First-principles data

compound; symmetry; system; theory; remark; result
ordered Zr0.25Ti0.75N; #65; O_N defect (next to 5 Ti and 1 Zr), 12.5% O doping; r2SCAN meta-GGA; -; "a-axis length 6.155 Å; lattice constant b 8.671 Å; unit-cell edge length c 3.081 Å; average bond length at the dopant site (6 nearest neighbors) 2.278 Å; volumetric strain based on volume per atom 0.681 %"
Fe3 Ru1 Ta2; #194; (10-10) surface, t_film = 4.1 Å; GGA-PBEsol; -; net magnetization 1.05 μB per atom
Hg2 S3 Te1 Zn2; #156; (11-20) surface, t_film = 10.1 Å; r²SCAN+D4; -; calculated min. direct gap 1.002 eV
Ag3 La1 Zn2; #191; Ag_Zn⁰ defect, 36-atom host supercell, chemical potentials taken from the elemental phases; r2SCAN meta-GGA; -; defect formation enthalpy ΔHf 0.35 eV
Ga3 Ni1 Sr1; #107; Si_Ga defect (6-fold site), 16.7% Si doping; r2SCAN meta-GGA; -; "a-axis length 4.258 Å; unit-cell edge length c 10.34 Å; average bond length at the dopant site (2 nearest neighbors) 2.304 Å; volumetric strain based on volume per atom -1.872 %"
PuOF; P4/nmm; (100) surface, 9.8 Å film; HSE06 hybrid DFT; -; net magnetization 1.67 μB per atom
Cs4 La4 S1 Se3 Te4; #160; -; MN15; doubtful: it includes the strain energy of another functional's geometry; E_mix (ref. LaCsSeTe and LaCsSTe, both R3m) 1.074 meV atom⁻¹
Ir3 Mn1; #139; -; r²SCAN+rVV10; -; "DOS near EF (about ±0.4 eV) 0.809 states/eV per atom; maximum spin magnetic moment on a single atom 3.579 μB"
Co1 Cu1 In8 Pd2; #139; -; HSE06 hybrid DFT; doubtful; elastic-constant Debye temperature TD 234.4 K
B1 Ni2 Pd1; #63; -; GGA-PBEsol; -; "polycrystalline transverse sound velocity 2.565 km s⁻¹; elastic-constant Debye temperature TD 398.1 K"
CaSi2O5; P-1; Sb substituting for Si (site 5 of 5), 1 in 8; GGA-PBEsol; -; "total spin moment per cell 1 μB; maximum spin magnetic moment on a single atom 0.222 μB"
Zr3C; -; (11-20) film, about 8 Å thick; HSE06 hybrid DFT; -; calculated energy band gap 0.00 eV